Relaxed structures from a DFT study of N on As's site next to interstitial H in GaAs (F-43m)

They can include metastable forms and reference structures, such as a clean host or a free molecule. Learned potentials proposed many of the starting structures, and made any amorphous part.

A periodic cell (As107Ga108HN, charge -1), relaxed in HSE06:
217
Lattice="0 0 -17.0037 17.0042 0 0 0 -17.0043 0" pbc="T T T"
Ga 5.7 -11.303 -16.972
Ga 11.343 -11.34 -16.995
Ga 8.509 -8.483 -16.999
Ga 2.785 -2.856 -16.978
Ga 8.477 -14.209 -16.89
As 4.226 -1.288 -15.773
As 6.989 -15.701 -15.683
As 1.52 -15.567 -15.71
As 12.749 -15.587 -15.59
As 15.598 -12.759 -15.598
As 9.938 -12.744 -15.569
As 1.428 -9.922 -15.583
As 7.111 -9.889 -15.561
As 12.758 -9.92 -15.581
As 4.252 -7.077 -15.588
As 9.917 -7.059 -15.586
As 15.578 -7.095 -15.582
As 1.392 -4.287 -15.574
As 7.059 -4.221 -15.613
As 12.744 -4.233 -15.59
As 9.879 -1.381 -15.591
As 15.599 -1.409 -15.595
As 4.31 -12.709 -15.521
Ga 5.646 -2.717 -14.288
Ga 2.85 -16.999 -14.227
Ga 14.176 -17.001 -14.179
Ga 8.472 -16.906 -14.2
Ga 0.065 -14.182 -14.244
Ga 5.782 -14.209 -14.195
Ga 11.35 -14.161 -14.156
Ga 8.52 -11.332 -14.152
Ga 14.186 -11.338 -14.168
Ga 0.004 -8.506 -14.169
Ga 5.673 -8.483 -14.163
Ga 11.337 -8.49 -14.173
Ga 2.836 -5.667 -14.162
Ga 14.161 -5.661 -14.177
Ga 8.487 -5.633 -14.185
Ga 0 -2.833 -14.173
Ga 11.309 -2.808 -14.193
Ga 2.847 -11.323 -14.149
As 4.266 -15.576 -12.79
As 15.623 -15.579 -12.793
As 1.428 -12.765 -12.765
As 7.086 -7.059 -12.755
As 12.753 -7.079 -12.752
As 4.26 -4.185 -12.816
As 9.911 -4.232 -12.761
As 15.581 -4.248 -12.757
As 1.427 -1.399 -12.782
As 7.081 -1.381 -12.793
As 12.744 -1.407 -12.765
As 9.933 -15.573 -12.739
As 12.773 -12.75 -12.742
As 7.103 -12.744 -12.735
As 4.264 -9.91 -12.742
As 9.93 -9.905 -12.743
As 15.598 -9.924 -12.746
As 1.422 -7.092 -12.746
Ga 0.009 -17.001 -11.353
Ga 5.66 -16.995 -11.358
Ga 2.852 -14.187 -11.353
Ga 5.658 -5.623 -11.368
Ga 2.835 -2.82 -11.359
Ga 8.479 -2.808 -11.363
Ga 11.345 -16.993 -11.328
Ga 8.516 -14.161 -11.323
Ga 14.198 -14.178 -11.341
Ga 0.009 -11.357 -11.336
Ga 5.677 -11.34 -11.329
Ga 11.344 -11.335 -11.328
Ga 2.836 -8.514 -11.328
Ga 8.499 -8.49 -11.335
Ga 14.172 -8.504 -11.337
Ga 11.327 -5.658 -11.345
Ga 17.001 -5.669 -11.343
Ga 14.158 -2.829 -11.347
As 1.423 -15.59 -9.925
As 7.082 -15.587 -9.923
As 12.771 -15.586 -9.901
As 4.253 -12.762 -9.92
As 9.931 -12.75 -9.899
As 15.604 -12.769 -9.904
As 1.426 -9.945 -9.91
As 7.091 -9.92 -9.914
As 12.761 -9.92 -9.911
As 4.261 -7.084 -9.944
As 9.92 -7.079 -9.919
As 15.589 -7.09 -9.92
As 1.417 -4.245 -9.938
As 7.082 -4.233 -9.929
As 12.747 -4.248 -9.925
As 4.251 -1.412 -9.928
As 9.907 -1.407 -9.928
As 15.582 -1.411 -9.935
Ga 8.493 -17.001 -8.496
Ga 0.018 -14.187 -8.479
Ga 5.664 -14.181 -8.497
Ga 11.331 -14.178 -8.474
Ga 2.841 -11.365 -8.48
Ga 14.174 -11.351 -8.498
Ga 8.504 -11.338 -8.487
Ga -0.001 -8.523 -8.508
Ga 5.667 -8.511 -8.502
Ga 11.335 -8.504 -8.5
Ga 2.828 -5.688 -8.536
Ga 8.495 -5.661 -8.511
Ga 14.164 -5.672 -8.509
Ga 5.663 -2.826 -8.503
Ga 11.325 -2.829 -8.514
Ga 16.993 -2.834 -8.519
Ga 2.835 -0.006 -8.503
Ga 14.193 0.001 -8.479
As 4.248 -15.597 -7.076
As 7.074 -12.759 -7.075
As 12.768 -12.769 -7.068
As 4.258 -9.941 -7.066
As 9.927 -9.924 -7.074
As 15.592 -9.938 -7.08
As 1.414 -7.098 -7.104
As 7.09 -7.095 -7.095
As 12.752 -7.09 -7.083
As 4.252 -4.292 -7.127
As 15.578 -4.254 -7.095
As 9.915 -4.248 -7.091
As 1.409 -1.431 -7.099
As 7.077 -1.409 -7.074
As 12.737 -1.411 -7.09
As 9.88 -15.579 -7.049
As 15.633 -15.612 -7.04
As 1.44 -12.79 -7.043
Ga 11.319 -17.001 -5.659
Ga 0.008 -11.357 -5.66
Ga 11.336 -11.358 -5.659
Ga 2.834 -8.506 -5.675
Ga 8.503 -8.506 -5.664
Ga 14.164 -8.523 -5.669
Ga 5.666 -5.687 -5.683
Ga 11.329 -5.669 -5.672
Ga 16.988 -5.693 -5.684
Ga 2.807 -2.904 -5.733
Ga 8.499 -2.833 -5.668
Ga 14.153 -2.834 -5.68
Ga 2.842 -14.226 -5.599
Ga 8.428 -14.182 -5.603
Ga 14.193 -14.187 -5.65
Ga 5.669 -11.368 -5.625
Ga 0.071 -0.018 -5.597
Ga 5.638 -0.017 -5.64
As 1.413 -9.914 -4.256
As 4.248 -7.09 -4.255
As 15.569 -7.098 -4.254
As 1.395 -4.285 -4.273
As 7.098 -4.287 -4.276
As 12.734 -4.245 -4.251
As 4.23 -1.536 -4.339
As 15.573 -1.431 -4.259
As 12.747 -15.59 -4.245
As 4.25 -12.791 -4.179
As 9.907 -12.765 -4.24
As 15.629 -12.79 -4.228
As 7.089 -9.922 -4.24
As 12.762 -9.945 -4.242
As 9.926 -7.092 -4.246
As 9.89 -1.399 -4.241
As 1.555 -15.703 -4.113
As 6.962 -15.567 -4.148
Ga 5.694 -2.856 -2.884
Ga 16.939 -2.904 -2.861
Ga 8.445 -16.999 -2.818
Ga 0.069 -14.226 -2.826
Ga 11.319 -14.187 -2.816
Ga 14.193 -11.365 -2.827
Ga 2.833 -11.316 -2.835
Ga 8.523 -11.323 -2.821
Ga 5.669 -8.499 -2.83
Ga 11.344 -8.514 -2.832
Ga 16.998 -8.506 -2.834
Ga 2.831 -5.669 -2.837
Ga 8.51 -5.667 -2.832
Ga 14.136 -5.688 -2.84
Ga 11.313 -2.82 -2.833
Ga 14.169 -0.006 -2.833
Ga 2.993 -0.247 -2.675
Ga 5.592 -14.133 -2.592
As 9.882 -15.576 -1.403
As 15.596 -15.597 -1.421
As 1.489 -12.791 -1.418
As 12.752 -12.762 -1.416
As 7.151 -12.709 -1.358
As 4.261 -9.915 -1.407
As 9.931 -9.91 -1.404
As 15.606 -9.941 -1.41
As 1.413 -7.09 -1.42
As 7.084 -7.077 -1.416
As 12.728 -7.084 -1.407
As 15.546 -4.292 -1.417
As 4.234 -4.235 -1.435
As 9.857 -4.185 -1.408
As 1.329 -1.536 -1.438
As 12.744 -1.412 -1.417
As 6.899 -1.288 -1.442
N 4.705 -14.932 -0.963
Ga 4.762 -16.932 -0.906
H 5.395 -14.625 -0.273
Ga 3.076 -14.133 -0.077
Ga 11.314 -16.995 -0.008
Ga 14.175 -14.181 -0.005
Ga 0.043 -11.368 0.001
Ga 2.838 -8.499 0.001
Ga 14.17 -8.511 -0.001
Ga 5.647 -5.65 -0.021
Ga 16.989 -5.687 -0.003
Ga 11.304 -5.623 -0.01
Ga 14.169 -2.826 -0.005
Ga 8.384 -2.717 -0.022
Ga 0.028 -0.017 -0.03

A periodic cell (As107Ga108HN, net moment 1 μB), relaxed in HSE06:
217
Lattice="0 0 -17.0037 17.0042 0 0 0 -17.0043 0" pbc="T T T"
Ga 11.339 -16.988 -16.993
Ga 0.017 -5.667 -16.993
Ga 11.368 -5.638 -16.963
Ga 14.185 -2.82 -16.989
As 1.422 -15.582 -15.586
As 7.091 -15.59 -15.596
As 12.756 -15.571 -15.582
As 4.253 -12.752 -15.596
As 9.925 -12.718 -15.621
As 15.586 -12.744 -15.588
As 1.415 -9.913 -15.596
As 7.091 -9.913 -15.594
As 12.745 -9.909 -15.596
As 4.287 -7.079 -15.621
As 9.925 -7.079 -15.592
As 15.583 -7.077 -15.591
As 7.096 -4.26 -15.597
As 1.433 -4.249 -15.581
As 12.776 -4.228 -15.555
As 4.26 -1.419 -15.588
As 9.927 -1.422 -15.592
As 15.599 -1.405 -15.575
Ga 14.17 -16.997 -14.162
Ga 5.668 -14.176 -14.181
Ga 17.002 -14.167 -14.172
Ga 11.332 -14.148 -14.18
Ga 2.829 -11.337 -14.181
Ga 8.505 -11.333 -14.178
Ga 14.162 -11.33 -14.175
Ga 5.672 -8.5 -14.178
Ga 11.335 -8.495 -14.169
Ga 16.997 -8.5 -14.177
Ga 2.857 -5.674 -14.18
Ga 8.51 -5.67 -14.169
Ga 14.181 -5.667 -14.153
Ga 0.008 -2.835 -14.162
Ga 5.675 -2.844 -14.176
Ga 11.339 -2.824 -14.153
Ga 2.838 -0.003 -14.171
Ga 8.505 -0.009 -14.177
As 4.253 -15.591 -12.756
As 9.926 -15.599 -12.765
As 1.414 -12.751 -12.756
As 7.086 -12.76 -12.767
As 12.749 -12.744 -12.751
As 4.245 -9.919 -12.767
As 9.919 -9.917 -12.755
As 15.578 -9.913 -12.755
As 1.406 -7.079 -12.764
As 7.088 -7.085 -12.754
As 4.261 -4.256 -12.751
As 7.091 -1.427 -12.756
As 15.588 -15.582 -12.748
As 12.753 -7.084 -12.747
As 9.921 -4.251 -12.747
As 15.593 -4.249 -12.737
As 1.422 -1.417 -12.748
As 12.756 -1.412 -12.737
Ga 8.499 -14.192 -11.356
Ga 5.659 -11.347 -11.355
Ga 2.814 -8.507 -11.356
Ga 2.829 -14.176 -11.341
Ga 14.163 -14.169 -11.334
Ga 11.333 -11.329 -11.33
Ga 16.993 -11.337 -11.341
Ga 8.499 -8.507 -11.336
Ga 14.165 -8.501 -11.325
Ga 5.676 -5.672 -11.329
Ga 11.332 -5.673 -11.328
Ga 16.994 -5.674 -11.313
Ga 2.836 -2.843 -11.334
Ga 8.504 -2.84 -11.325
Ga 14.166 -2.839 -11.318
Ga -0.002 -0.003 -11.332
Ga 5.668 -0.013 -11.341
Ga 11.332 -0.011 -11.313
As 1.414 -15.591 -9.917
As 7.086 -15.602 -9.926
As 12.749 -15.585 -9.909
As 4.245 -12.76 -9.925
As 9.917 -12.78 -9.946
As 15.578 -12.752 -9.917
As 1.403 -9.919 -9.925
As 7.072 -9.933 -9.938
As 12.744 -9.908 -9.903
As 4.225 -7.087 -9.945
As 9.914 -7.09 -9.914
As 15.553 -7.079 -9.883
As 1.419 -4.256 -9.909
As 7.096 -4.26 -9.903
As 12.743 -4.262 -9.9
As 9.926 -1.451 -9.884
As 4.253 -1.427 -9.917
As 15.586 -1.419 -9.91
Ga 5.658 -14.191 -8.512
Ga 11.333 -14.164 -8.494
Ga 16.993 -14.176 -8.502
Ga 8.48 -11.381 -8.545
Ga 2.815 -11.347 -8.511
Ga 14.165 -11.332 -8.496
Ga 5.625 -8.525 -8.545
Ga 11.318 -8.498 -8.478
Ga 16.997 -8.5 -8.498
Ga 2.841 -5.672 -8.494
Ga 8.507 -5.686 -8.477
Ga 5.674 -2.84 -8.496
Ga 16.998 -2.844 -8.495
Ga 2.829 -0.013 -8.502
Ga 8.505 -0.009 -8.498
Ga 14.162 -0.007 -8.495
Ga 14.109 -5.68 -8.438
Ga 11.326 -2.895 -8.439
As 4.244 -15.602 -7.084
As 9.919 -15.589 -7.083
As 15.578 -15.59 -7.079
As 1.403 -12.76 -7.084
As 7.071 -12.774 -7.099
As 12.744 -12.737 -7.074
As 9.893 -9.972 -7.138
As 4.232 -9.933 -7.098
As 15.58 -9.913 -7.079
As 1.415 -7.085 -7.083
As 7.033 -7.111 -7.137
As 4.267 -4.26 -7.074
As 15.577 -4.26 -7.074
As 1.414 -1.427 -7.079
As 7.092 -1.424 -7.078
As 12.745 -1.427 -7.074
As 12.659 -7.077 -6.977
As 9.93 -4.344 -6.978
Ga 8.38 -8.628 -5.79
Ga 2.814 -14.192 -5.671
Ga 8.498 -14.171 -5.672
Ga 14.165 -14.16 -5.666
Ga 5.625 -11.381 -5.69
Ga 11.318 -11.312 -5.664
Ga 16.996 -11.333 -5.665
Ga 2.834 -8.507 -5.672
Ga 14.158 -8.499 -5.665
Ga 0.001 -5.67 -5.66
Ga 5.693 -5.686 -5.663
Ga 2.845 -2.84 -5.666
Ga 8.506 -2.849 -5.665
Ga 14.167 -2.839 -5.664
Ga 5.672 -0.009 -5.665
Ga 11.335 0 -5.66
Ga 16.997 -0.009 -5.665
Ga 11.261 -5.745 -5.372
H 9.642 -7.366 -4.529
As 7.087 -15.589 -4.251
As 4.224 -12.78 -4.253
As 9.914 -12.748 -4.256
As 7.032 -9.972 -4.277
As 1.415 -9.917 -4.251
As 4.256 -7.09 -4.256
As 1.405 -15.599 -4.244
As 12.753 -15.582 -4.249
As 15.553 -12.718 -4.245
As 12.66 -9.812 -4.242
As 15.582 -7.079 -4.245
As 1.423 -4.251 -4.249
As 7.192 -4.344 -4.24
As 12.773 -4.232 -4.197
As 4.286 -1.451 -4.244
As 9.925 -1.422 -4.245
As 15.582 -1.422 -4.243
N 10.24 -6.765 -3.93
Ga 8.506 -11.312 -2.852
Ga 5.692 -8.498 -2.852
Ga 11.261 -8.209 -2.909
Ga 8.798 -5.745 -2.909
Ga 14.181 -16.988 -2.832
Ga 5.676 -14.164 -2.837
Ga 11.332 -14.163 -2.838
Ga 16.994 -14.148 -2.838
Ga 2.84 -11.329 -2.837
Ga 14.11 -11.273 -2.845
Ga 0.001 -8.495 -2.835
Ga 2.842 -5.673 -2.838
Ga 14.211 -5.638 -2.802
Ga 5.731 -2.895 -2.845
Ga 0.017 -2.824 -2.832
Ga 11.368 -2.794 -2.803
Ga 2.857 -0.011 -2.838
Ga 8.51 0 -2.836
As 9.928 -9.812 -1.51
As 7.193 -7.077 -1.511
As 4.261 -15.585 -1.421
As 9.921 -15.582 -1.417
As 15.592 -15.571 -1.414
As 1.419 -12.744 -1.421
As 7.096 -12.737 -1.426
As 12.743 -12.734 -1.428
As 4.267 -9.908 -1.426
As 15.578 -9.909 -1.426
As 1.423 -7.084 -1.417
As 12.774 -7.033 -1.397
As 4.27 -4.262 -1.427
As 9.973 -4.232 -1.398
As 15.619 -4.228 -1.394
As 1.433 -1.412 -1.414
As 7.096 -1.427 -1.426
As 12.777 -1.385 -1.394
Ga 11.325 -11.273 -0.061
Ga 5.732 -5.68 -0.061
Ga 0.008 -16.997 0
Ga 2.836 -14.169 -0.007
Ga 8.504 -14.16 -0.006
Ga 14.166 -14.153 -0.004
Ga 5.674 -11.332 -0.005
Ga 16.999 -11.33 -0.008
Ga 2.845 -8.501 -0.005
Ga 8.505 -8.499 -0.013
Ga 14.167 -8.499 -0.003
Ga 2.852 -2.839 -0.004
Ga 8.507 -2.839 -0.003
Ga 5.675 -0.007 -0.009

A periodic cell (As107Ga108HN, charge +1), relaxed in HSE06:
217
Lattice="0 0 -17.0037 17.0042 0 0 0 -17.0043 0" pbc="T T T"
Ga 11.339 -16.993 -16.993
Ga 0.012 -5.666 -16.994
Ga 11.364 -5.641 -16.967
Ga 14.183 -2.822 -16.991
As 1.421 -15.583 -15.587
As 7.091 -15.59 -15.595
As 12.755 -15.574 -15.582
As 4.252 -12.752 -15.596
As 9.926 -12.72 -15.62
As 15.586 -12.746 -15.588
As 1.415 -9.913 -15.595
As 7.09 -9.915 -15.591
As 12.746 -9.909 -15.595
As 4.284 -7.078 -15.621
As 9.923 -7.081 -15.594
As 15.578 -7.079 -15.596
As 7.095 -4.259 -15.596
As 1.43 -4.249 -15.583
As 12.773 -4.231 -15.561
As 4.258 -1.418 -15.589
As 9.925 -1.427 -15.596
As 15.597 -1.407 -15.577
Ga 14.171 -16.998 -14.163
Ga 5.667 -14.177 -14.181
Ga 11.334 -14.15 -14.18
Ga 17.002 -14.169 -14.172
Ga 2.828 -11.338 -14.181
Ga 8.505 -11.337 -14.179
Ga 14.164 -11.331 -14.175
Ga 5.668 -8.499 -14.179
Ga 11.335 -8.494 -14.172
Ga 16.996 -8.499 -14.179
Ga 2.854 -5.672 -14.181
Ga 8.511 -5.669 -14.173
Ga 14.181 -5.666 -14.158
Ga 0.007 -2.834 -14.163
Ga 5.674 -2.841 -14.177
Ga 11.339 -2.824 -14.158
Ga 2.836 -0.002 -14.172
Ga 8.506 -0.009 -14.179
As 4.252 -15.59 -12.757
As 9.926 -15.597 -12.762
As 1.413 -12.752 -12.757
As 7.086 -12.759 -12.767
As 12.75 -12.744 -12.751
As 4.245 -9.918 -12.768
As 9.92 -9.919 -12.759
As 15.579 -9.913 -12.755
As 1.407 -7.078 -12.763
As 7.085 -7.084 -12.76
As 12.755 -7.084 -12.752
As 4.259 -4.254 -12.753
As 9.92 -4.249 -12.752
As 7.09 -1.425 -12.756
As 15.587 -15.583 -12.749
As 15.591 -4.249 -12.74
As 1.421 -1.416 -12.749
As 12.755 -1.412 -12.74
Ga 8.495 -14.19 -11.355
Ga 5.654 -11.351 -11.359
Ga 2.814 -8.509 -11.356
Ga 8.497 -8.507 -11.351
Ga 2.827 -14.178 -11.343
Ga 14.164 -14.17 -11.335
Ga 11.336 -11.326 -11.335
Ga 16.994 -11.338 -11.342
Ga 14.167 -8.498 -11.329
Ga 5.678 -5.668 -11.337
Ga 11.341 -5.664 -11.342
Ga 16.993 -5.672 -11.316
Ga 2.834 -2.84 -11.336
Ga 8.506 -2.836 -11.33
Ga 14.168 -2.836 -11.323
Ga 5.666 -0.011 -11.343
Ga 11.333 -0.011 -11.315
Ga 17.002 -0.002 -11.334
As 1.413 -15.59 -9.918
As 7.086 -15.602 -9.926
As 12.75 -15.585 -9.91
As 4.243 -12.761 -9.927
As 9.925 -12.777 -9.942
As 15.579 -12.752 -9.918
As 1.402 -9.918 -9.925
As 7.073 -9.93 -9.943
As 12.748 -9.91 -9.906
As 4.226 -7.078 -9.944
As 9.916 -7.088 -9.935
As 15.553 -7.078 -9.886
As 1.417 -4.254 -9.911
As 7.092 -4.255 -9.907
As 12.744 -4.26 -9.904
As 9.926 -1.45 -9.886
As 4.251 -1.425 -9.919
As 15.586 -1.418 -9.912
Ga 8.471 -11.392 -8.558
Ga 5.611 -8.532 -8.559
Ga 5.653 -14.194 -8.517
Ga 11.336 -14.17 -8.491
Ga 16.993 -14.177 -8.504
Ga 2.811 -11.351 -8.517
Ga 14.17 -11.331 -8.497
Ga 11.339 -8.466 -8.507
Ga 16.995 -8.499 -8.502
Ga 2.834 -5.668 -8.492
Ga 8.538 -5.664 -8.509
Ga 5.673 -2.833 -8.497
Ga 16.998 -2.841 -8.497
Ga 2.827 -0.011 -8.504
Ga 8.505 -0.01 -8.502
Ga 14.164 -0.006 -8.496
Ga 14.116 -5.673 -8.445
Ga 11.332 -2.888 -8.445
As 4.244 -15.602 -7.084
As 9.92 -15.594 -7.084
As 15.579 -15.59 -7.079
As 1.403 -12.759 -7.084
As 7.073 -12.777 -7.097
As 12.748 -12.74 -7.076
As 9.941 -9.975 -7.139
As 4.227 -9.93 -7.097
As 15.583 -9.915 -7.081
As 1.41 -7.084 -7.085
As 7.028 -7.06 -7.143
As 4.263 -4.255 -7.078
As 15.578 -4.259 -7.075
As 1.414 -1.425 -7.08
As 7.09 -1.421 -7.081
As 12.745 -1.426 -7.075
As 12.667 -7.076 -6.981
As 9.929 -4.336 -6.983
Ga 8.121 -8.879 -6.049
Ga 2.815 -14.19 -5.675
Ga 8.497 -14.186 -5.673
Ga 14.168 -14.164 -5.663
Ga 5.612 -11.392 -5.699
Ga 16.995 -11.337 -5.665
Ga 2.819 -8.507 -5.673
Ga 14.164 -8.503 -5.668
Ga 17.002 -5.669 -5.66
Ga 2.84 -2.836 -5.664
Ga 8.502 -2.842 -5.669
Ga 14.16 -2.845 -5.666
Ga 5.668 -0.01 -5.665
Ga 11.335 -0.003 -5.659
Ga 16.995 -0.009 -5.665
Ga 11.34 -11.342 -5.631
Ga 5.662 -5.664 -5.632
Ga 11.249 -5.756 -5.391
H 9.59 -7.42 -4.581
As 7.086 -15.594 -4.251
As 12.755 -15.587 -4.25
As 9.917 -12.77 -4.253
As 1.411 -9.919 -4.251
As 4.235 -7.088 -4.255
As 1.418 -4.249 -4.251
As 1.408 -15.597 -4.244
As 4.228 -12.777 -4.245
As 15.554 -12.72 -4.245
As 7.031 -9.975 -4.229
As 12.669 -9.816 -4.241
As 15.58 -7.081 -4.247
As 7.188 -4.337 -4.241
As 12.757 -4.247 -4.201
As 4.284 -1.45 -4.245
As 9.923 -1.425 -4.247
As 15.578 -1.427 -4.245
N 10.179 -6.828 -3.992
Ga 11.251 -8.227 -2.92
Ga 8.779 -5.756 -2.922
Ga 14.181 -16.993 -2.831
Ga 5.679 -14.17 -2.835
Ga 11.342 -14.177 -2.828
Ga 16.994 -14.15 -2.837
Ga 2.835 -11.326 -2.835
Ga 8.54 -11.342 -2.83
Ga 14.118 -11.28 -2.838
Ga 5.663 -8.466 -2.831
Ga 17.002 -8.494 -2.835
Ga 2.828 -5.664 -2.83
Ga 14.207 -5.641 -2.807
Ga 5.725 -2.888 -2.838
Ga 0.012 -2.824 -2.831
Ga 11.364 -2.797 -2.806
Ga 2.855 -0.011 -2.837
Ga 8.511 -0.003 -2.835
As 9.929 -9.816 -1.502
As 7.189 -7.076 -1.503
As 4.26 -15.585 -1.421
As 9.92 -15.587 -1.416
As 15.592 -15.574 -1.415
As 1.419 -12.744 -1.42
As 7.094 -12.74 -1.422
As 12.745 -12.738 -1.425
As 4.265 -9.91 -1.422
As 15.579 -9.909 -1.424
As 1.418 -7.084 -1.416
As 12.758 -7.035 -1.412
As 4.267 -4.26 -1.426
As 9.969 -4.247 -1.413
As 15.614 -4.231 -1.397
As 1.43 -1.412 -1.416
As 7.095 -1.426 -1.425
As 12.773 -1.39 -1.397
Ga 11.333 -11.28 -0.053
Ga 5.725 -5.673 -0.055
Ga 0.007 -16.998 0
Ga 2.835 -14.17 -0.006
Ga 8.507 -14.164 -0.003
Ga 14.169 -14.157 -0.002
Ga 5.673 -11.331 0
Ga 16.999 -11.331 -0.006
Ga 2.841 -8.498 -0.003
Ga 8.502 -8.503 -0.007
Ga 14.16 -8.501 -0.01
Ga 2.847 -2.836 -0.002
Ga 8.504 -2.845 -0.011
Ga 5.674 -0.006 -0.007
